Computed values

NiAl (110), bare, bis(ethylcyclopentadienyl)ruthenium adsorbed on a full inhibitor layer of aniline (bound by aniline → C6H6N* + ½ H2; 4.3 per nm²), 0.92 nm² surface unit cell, gas-phase pressure of 10 Pa by transition-state theory on rev-vdW-DF2//r²SCAN+rVV10 (remark: not checked against measurements; with estimated vibrations) -> log10(θ) at adsorption-desorption equilibrium for the intact molecule, 250 °C, reactions ignored -8.5
bare molybdenum(110), reaction [C6H17N2Si]* + Mo(CO)6 → [C6H17N2Si]Mo(CO)5* + CO at a full inhibitor layer of bis(dimethylamino)dimethylsilane (bound by SiMe2(NMe2)2 → SiC6H17N2* + ½ H2; 2.0 per nm²), 1.54 nm² surface unit cell, gas-phase pressure of 10 Pa by transition-state theory on r²SCAN+rVV10 (remark: not checked against measurements; an unconfirmed saddle; other bonds change too; with estimated vibrations) -> log10 of the net rate per site in s⁻¹ at 150 °C, ignoring competing reactions -21.2, log10 of the net rate per site in s⁻¹ at 250 °C, ignoring competing reactions -17.9, log10 of the net rate per site in s⁻¹ at 350 °C, ignoring competing reactions -15.5
Ru(0001) surface with a full monolayer of hydrogen adsorbed at fcc sites, reaction Ru(dmbd)(CO)3 → Ru(dmbd)(CO)2* + CO* (Ru(dmbd)(CO)3 = tricarbonyl(2,3-dimethylbutadiene)ruthenium), 1.01 nm² surface unit cell, gas-phase pressure of 10 Pa by transition-state theory on rev-vdW-DF2//r²SCAN+rVV10 (remark: this method missed its lab check on sticking probabilities; another reaction may be faster; the product can fall back, so it assumes a further step that takes 1 s; the saddle may be that of another motion; with estimated vibrations) -> log10 of the net rate per site in s⁻¹ at 150 °C, ignoring competing reactions -10.9, log10 of the net rate per site in s⁻¹ at 250 °C, ignoring competing reactions -11.1, log10 of the net rate per site in s⁻¹ at 350 °C, ignoring competing reactions -11.2, log10 of the net rate per site in s⁻¹ at 450 °C, ignoring competing reactions -11.2
bare tungsten(110), reaction [C4H9S]* + Mo(NtBu)2(NMe2)2 → NMe2* + [C4H9S]Mo(NtBu)2(NMe2) (Mo(NtBu)2(NMe2)2 = bis(tert-butylimido)bis(dimethylamido)molybdenum) at a full inhibitor layer of butanethiol (bound by BuSH → C4H9S* + ½ H2; 6.1 per nm²), less one molecule per cell,, 1.48 nm² surface unit cell, gas-phase pressure of 10 Pa by transition-state theory on r²SCAN+rVV10 (remark: not checked against measurements; from a constrained structure, not a true saddle; the final products' energy is unknown; the reference layer relaxed to a lower form; with estimated vibrations) -> log10 of the net rate per site in s⁻¹ at 150 °C, ignoring competing reactions -88.6, log10 of the net rate per site in s⁻¹ at 250 °C, ignoring competing reactions -72.9, log10 of the net rate per site in s⁻¹ at 350 °C, ignoring competing reactions -62.3
bare copper(111), reaction [C4H9S]* + Cu(hfac)2 → hfac* + [C4H9S]Cu(hfac)* (Cu(hfac)2 = bis(hexafluoroacetylacetonato)copper) at a full inhibitor layer of butanethiol (bound by BuSH → C4H9S* + ½ H2; 6.1 per nm²), 1.48 nm² surface unit cell, gas-phase pressure of 10 Pa by transition-state theory on r²SCAN+rVV10 (remark: not checked against measurements; a higher saddle may lie on the way; a surface atom is drawn up, over an unknown barrier; an inhibitor lifts off the surface, over an unknown barrier; from a constrained structure, not a true saddle; includes a rearrangement of the surface; the top may be a constrained point on the way into the layer; with estimated vibrations) -> Arrhenius activation energy for reaction from the adsorbed state (250 °C) 2.90 eV, log10 of the pre-exponential factor for the reaction from the adsorbed state in s⁻¹ at 250 °C 14.0, log10 of the first-order rate constant for reaction of the adsorbed species, in s⁻¹, at 250 °C -13.9, log10 of forward reaction events per site per second at 250 °C, disregarding the reverse reaction -19.7
methyl-terminated amorphous SiO$_{2}$ with residual OH (2.8 Si-CH$_{3}$ and 1.4 OH per nm²), a model of SiOCH, dicobalt hexacarbonyl tert-butylacetylene adsorbed, 1.45 nm² surface unit cell, gas-phase pressure of 10 Pa by transition-state theory on ωB97M-V//r²SCAN+rVV10 (remark: not checked against measurements; its electronic state is in doubt; one patch of a glass that a learned potential made; the slab may have a lower form) -> log10(θ) at adsorption-desorption equilibrium for the intact molecule, 250 °C, reactions ignored -7.6
a-HfO$_{2}$ (6.7 OH/nm²), inhibitor layer of CF3C2H4SH (bound by CF3C2H4SH + OH* → C3H4SF3* + H2O), surface cell area 1.19 nm² by ωB97M-V//r²SCAN+rVV10 (remark: r2SCAN+rVV10 missed its lab check on layers' densities and losses; one patch of a glass that a learned potential made) -> coverage-dependent reaction energy per added molecule (0 to 0.8 molecules per nm²) -0.25 eV
wurtzite CoO(0001) with 5.7 bridging OH per nm² (a model of cobalt's native oxide), reaction Mo(cht)(CO)3 → C10H7MoO3* + H* (by C-H scission, and then H2O leaves to the gas, taking the surface's OH with it; Mo(cht)(CO)3 = tricarbonyl(cycloheptatriene)molybdenum), 1.40 nm² cell by r²SCAN+rVV10 (remark: this method missed its lab check on barriers; a lower path may exist) -> transition-state level, with the zero of energy at the separated reactants 0.21 eV
TiN (100), bare, reaction [C5H8N]* + Ru(tmm)(CO)3 → [C5H8N]Ru(tmm)(CO)2* + CO (Ru(tmm)(CO)3 = tricarbonyl(trimethylenemethane)ruthenium) at a full inhibitor layer of pentanenitrile (bound by BuCN → C5H8N* + ½ H2; 2.8 per nm²), surface cell area 1.78 nm² by r²SCAN+rVV10 -> reacting Ru–N bond distance at the saddle point 2.95 Å, reacting Ru–C bond distance at the saddle point 2.79 Å
rutile SnO$_{2}$(110) bearing 4.7 on-top (terminal) OH and 4.7 bridging OH per square nanometre, reaction Ru(dmbd)(CO)3 → Ru(dmbd)(CO)2* + CO (Ru(dmbd)(CO)3 = tricarbonyl(2,3-dimethylbutadiene)ruthenium), 1.29 nm² surface unit cell, gas-phase pressure of 10 Pa by transition-state theory on rev-vdW-DF2//r²SCAN+rVV10 (remark: this method missed its lab check on sticking probabilities; sensitive to the slab's thickness) -> Arrhenius activation energy for reaction from the adsorbed state (250 °C) 1.28 eV, log10 of the first-order rate constant for reaction of the adsorbed species, in s⁻¹, at 250 °C 0.8, decadic logarithm of the reverse reaction rate constant, k in s⁻¹, at 250 °C 13.0, log10 of the reaction probability per surface collision at 250 °C -12.9
amorphous Si$_{3}$N$_{4}$, surface groups: 4.3 NH$_{2}$/nm² + 4.3 NH/nm², bis(ethylcyclopentadienyl)ruthenium adsorbed on a full inhibitor layer of pinacolborane (bound by HBpin + H* → BC6H12O2* + H2; 1.7 per nm²), surface cell area 1.16 nm² by rev-vdW-DF2//r²SCAN+rVV10 (remark: not checked against measurements; one patch of a glass that a learned potential made; the slab has a lower form) -> adsorption energy of the intact molecule, negative when bound -0.65 eV
Si(100)-(2×1) with Cl-Si-Si-Cl surface dimers (one Cl per dimer atom), reaction RuO4 → RuO3* + O* (opening one of the surface's Si-Si bonds, with one of its O inserted into a bond of the surface), 1.18 nm² surface unit cell, gas-phase pressure of 10 Pa by transition-state theory on optB88-vdW//r²SCAN+rVV10 (remark: r2SCAN+rVV10 missed its lab check on sticking probabilities; a higher saddle may lie on the way; a lower, reacted state exists; a structure isn't fully relaxed) -> log10 of the reaction probability per surface collision at 250 °C 0.0
amorphous Ta2O5 with 4.7 OH per nm², carrying the product of O-H* + MoO2(acac)2 → O-MoO2(acac)* + Hacac, reaction MoO2(acac)* + H2 → MoHO(OH)(acac)*, 1.27 nm² cell by ωB97M-V//r²SCAN+rVV10 (remark: not checked against measurements; one patch of a glass that a learned potential made; the precursor's own reaction is doubtful; the reference surface relaxed to a lower form; the slab has a lower form) -> barrier height measured from the adsorbed state 1.80 eV, transition-state level, with the zero of energy at the separated reactants 1.66 eV, reaction energy to the adsorbed products, relative to the separated reactants 0.64 eV
amorphous MoO$_{3}$ with 4.1 × 10¹⁴ OH/cm² (model of Mo native oxide), reaction MoCl5 → MoCl4* + Cl* at a full inhibitor layer of pyridine (bound by pyridine → C5H4N* + H*; 2.0 per nm²), surface cell area 1.46 nm² by HSE06-D3(BJ)//r²SCAN+rVV10 (remark: not checked against measurements; a surface atom is drawn up, over an unknown barrier; its electronic state is in doubt; may be too low, as electrons probably enter the slab's coarsely sampled conduction band; one patch of a glass that a learned potential made) -> reaction energy to the adsorbed products, relative to the separated reactants -2.11 eV
amorphous Al2O3 with 7.2 OH per nm², carrying the product of O-H* + RuCpEt(CO)2 → O-RuEt(CO)2* + CpH, reaction RuEt(CO)2* + H2 → RuH(CO)2* + C2H6, 1.11 nm² surface unit cell, gas-phase pressure of 10 Pa by transition-state theory on rev-vdW-DF2//r²SCAN+rVV10 (remark: not checked against measurements; a higher saddle may lie on the way; one patch of a glass that a learned potential made; the precursor's own reaction is doubtful; the slab has a lower form) -> Arrhenius activation energy for reaction from the adsorbed state (250 °C) 0.64 eV, log10 of the first-order rate constant for reaction of the adsorbed species, in s⁻¹, at 250 °C 3.7, decadic logarithm of the reverse reaction rate constant, k in s⁻¹, at 250 °C 3.3, log10 of the reaction probability per surface collision at 250 °C -9.0
amorphous WO3 with 4.1 OH per nm² (a model of tungsten's native oxide), (1-ethyl-1,4-cyclohexadiene)(ethylbenzene)ruthenium adsorbed, 1.46 nm² cell, gas at 10 Pa by transition-state theory on optB88-vdW//r²SCAN+rVV10 (remark: not checked against measurements; an electron probably moves on adsorption; crowded by its periodic images; one patch of a glass that a learned potential made; the adsorbed molecule is an ion) -> log10(θ) at adsorption-desorption equilibrium for the intact molecule, 250 °C, reactions ignored -0.9